According to r2SCAN+rVV10, a vacuum-separated Hf$_{0.5}$Zr$_{0.5}$O$_2$ (100) slab containing 8 cation planes and constructed from the tetragonal structure (space group P42/nmc) (indexed on a 3.6 × 3.6 × 5.2 Å cell, Hf and Zr in alternate planes, with 3 × (O replaced by 2 F) on each face per 37 Å² cell) (remark: not checked against measurements) has a ΔE$_{bulk}$ of the parent phase relative to the m-phase (P21/c) of 94.5 meV per cation.

According to HSE06 on r2SCAN+rVV10 geometries, a vacuum-separated ZrO$_2$ (001) slab containing 6 cation planes and constructed from the non-centrosymmetric orthorhombic structure (space group Pca2_1) (polar axis c, with 1 × (3 O replaced by 2 N) on each face per 27 Å² cell, faces named by its polarization as cut) (remark: not checked against measurements) has a ΔE$_{bulk}$ of the parent phase relative to the m-phase (P21/c) of 62.7 meV per cation.

At the LDA on r2SCAN+rVV10 geometries level, a free-standing (001) film of 6 cation layers cut from polar orthorhombic (Pca21) HfO2 (polar axis c, with 1 × (O replaced by NH) on each face per 26 Å² cell, faces named by its polarization as cut) (remark: not checked against measurements) shows a ΔE$_{bulk}$ of the parent phase relative to the m-phase (P21/c) of 48.6 meV per cation.